Computed values

r²SCAN run on Au5Ti4C3 in P63/mmc, #194, face: (0 0 1), rich: Au finished: surface energy of the most stable (001) termination in the Au-rich limit = 0.80 J/m2